Calculated properties

compound  symmetry  theory  result
La3Ir2Ga4  C2/m, no. 12  DFT-r2SCAN  states at the Fermi level per eV per atom of its element (La 5d) 0.56; states at the Fermi level per eV per atom of its element (La 4f) 0.10; states at the Fermi level per eV per atom of its element (Ir 5d) 0.50; states at the Fermi level per eV per atom of its element (Ga 4s) 0.046; states at the Fermi level per eV per atom of its element (Ga 4p) 0.51
Tm5Ni2In4  Pbam, no. 55  DFT-r2SCAN  states at the Fermi level per eV per atom of its element (Tm 5d) 0.67; states at the Fermi level per eV per atom of its element (Ni 3d) 0.27; states at the Fermi level per eV per atom of its element (In 5s) 0.031; states at the Fermi level per eV per atom of its element (In 5p) 0.35
La4Sb2Te  I-42d  r²SCAN+rVV10  states at the Fermi level per eV per atom of its element (La 5d) 1.35; states at the Fermi level per eV per atom of its element (La 4f) 0.13; states at the Fermi level per eV per atom of its element (Sb 5s) 0.008; states at the Fermi level per eV per atom of its element (Sb 5p) 0.17; states at the Fermi level per eV per atom of its element (Te 5s) 0.007; states at the Fermi level per eV per atom of its element (Te 5p) 0.11
Nb2Ni3Ir3  Pmmm, no. 47  DFT-r2SCAN  states at the Fermi level per eV per atom of its element (Nb 4d) 0.19; states at the Fermi level per eV per atom of its element (Ni 3d) 0.45; states at the Fermi level per eV per atom of its element (Ir 5d) 0.46